Computed values

ruthenium (P6$_3$/mmc, #194), Ti_Ru–S_Ru defect pair, supercell size: 96 sites | r²SCAN | Ti–S distance in the lowest-energy configuration found: 2.67 angstrom